Calculated properties

Within RPBE//r2SCAN+rVV10, H2 adsorbed on a full inhibitor layer of 1-hexyne (bound by BuCCH → C6H9* + ½ H2; 5.4 per nm²) on bare W(110) (1.48 nm² cell) (remark: r2SCAN+rVV10 missed its lab check on layers' densities and losses) is found to have a molecular adsorption energy (negative if bound) of 0.31 eV.
Within rev-vdW-DF2//r2SCAN+rVV10, (ethylcyclopentadienyl)(pyrrolyl)ruthenium adsorbed on a full inhibitor layer of bis(dimethylamino)dimethylsilane (bound by SiMe2(NMe2)2 → SiC4H12N* + C2H6N*; 1.1 per nm²) on TiN (100), bare (1.78 nm² cell) (remark: not checked against measurements; its electronic state is in doubt) is found to have a molecular adsorption energy (negative if bound) of -0.54 eV.
HfCl4 adsorbed on a full inhibitor layer of (dimethylamino)trimethylsilane (bound by SiMe3(NMe2) → SiC3H9* + C2H6N*; 1.1 per nm²) on (2×2) oxygen-covered Ru(0001) surface (¼ ML in threefold hcp sites) (1.76 nm² cell) was studied in optB88-vdW//r2SCAN+rVV10 (remark: not checked against measurements; the inhibitors move aside, over an unknown barrier), where its molecular adsorption energy (negative if bound) equals -1.92 eV.
Tetrakis(dimethylamido)hafnium adsorbed on a full inhibitor layer of pinacolborane (bound by HBpin + H* → BC6H12O2* + H2; 1.7 per nm²) on amorphous Si3N4 with 4.3 NH2 and 4.3 NH per nm² (1.16 nm² cell) was studied in r2SCAN+rVV10 (remark: not checked against measurements; one patch of a glass that a learned potential made; the slab has a lower form), where its molecular adsorption energy (negative if bound) equals -0.86 eV.
Within HSE06-D3(BJ)//r2SCAN+rVV10, H2 adsorbed on amorphous HfO2 with 6.7 OH/nm², functionalized by O-H* + WF6 → O-WF5* + HF (1.19 nm² cell) (remark: not checked against measurements; one patch of a glass that a learned potential made; the precursor's own reaction is doubtful) is found to have a molecular adsorption energy (negative if bound) of -0.15 eV.
Dicarbonyl(cyclopentadienyl)(ethyl)ruthenium adsorbed on a full inhibitor layer of bis(dimethylamino)dimethylsilane (bound by SiMe2(NMe2)2 + H* → SiC4H12N* + C2H7N; 2.1 per nm²), less one molecule per cell, on amorphous SiO2 film surface with an areal OH density of 4.1/nm² (1.45 nm² cell) was studied in HSE06-D3(BJ)//r2SCAN+rVV10 (remark: not checked against measurements; one patch of a glass that a learned potential made; the reference layer relaxed to a lower form; the slab has a lower form), where its molecular adsorption energy (negative if bound) equals -0.83 eV.
Within optB88-vdW//r2SCAN+rVV10, (cyclopentadienyl)trimethoxohafnium adsorbed on a full inhibitor layer of acetic acid (bound by AcOH → C2H3O2* + ½ H2; 6.7 per nm²) on clean Cu(111) surface (1.48 nm² cell) (remark: not checked against measurements) is found to have a molecular adsorption energy (negative if bound) of -0.62 eV.
H2 adsorbed on a full inhibitor layer of butylphosphonic acid (bound by BuPO3H2 + H* → PC4H10O3* + H2; 5.1 per nm²) on Si(100)-2×1:H, with a single H on every dimer atom (1.18 nm² cell) was studied in optB88-vdW//r2SCAN+rVV10 (remark: r2SCAN+rVV10 missed its lab check on layers' densities and losses), where its molecular adsorption energy (negative if bound) equals -0.08 eV.
Within optB88-vdW//r2SCAN+rVV10, H2 adsorbed on amorphous Al2O3 carrying chemisorbed O-Co(CO)2* (from CoCp(CO)2 + O-H*, CpH eliminated), 7.2 OH per nm² (1.11 nm² cell) (remark: not checked against measurements; one patch of a glass that a learned potential made; the slab has a lower form) is found to have a molecular adsorption energy (negative if bound) of -0.10 eV.